Calculations on Al2O3/In0.5Ga0.5As(110) interface with a nearby indium vacancy (7.0 Å deep in In0.5Ga0.5As at the lower interface 2, In0.5Ga0.5As(110)/Al2O3, 4 As neighbours) with HSE (remark: one site in one model; a metastable level; this method missed its lab check) yield a vertical transition level relative to the valence band maximum of In0.5Ga0.5As, q = 0 → -1 of 0.58 eV, a relaxation energy after the vertical transition from charge 0 to -1 of 0.30 eV, a vertical transition level relative to the valence band maximum of In0.5Ga0.5As, q = -1 → 0 of 0.08 eV, a relaxation energy after the vertical transition from charge -1 to 0 of 0.19 eV and a configuration-coordinate difference ΔQ between the 0 and -1 charge states of 4.2 amu^½ Å.
With HSE, we obtain for an As vacancy near the interface of pseudomorphic In0.5Ga0.5As on InP(001) (9.6 Å into the In0.5Ga0.5As from interface 2, at a site bonded to 2 Ga + 2 In) (remark: one site in one model; one charge is only metastable; not converged with the cell's size; this method missed its lab check; includes rebonding) a vertical transition level relative to the valence band maximum of In0.5Ga0.5As, q = 0 → -1 of 1.09 eV, a relaxation energy after the vertical transition from charge 0 to -1 of 0.40 eV, a vertical transition level relative to the valence band maximum of In0.5Ga0.5As, q = -1 → 0 of 0.39 eV, a relaxation energy after the vertical transition from charge -1 to 0 of 0.30 eV and a configuration-coordinate difference ΔQ between the 0 and -1 charge states of 8.1 amu^½ Å.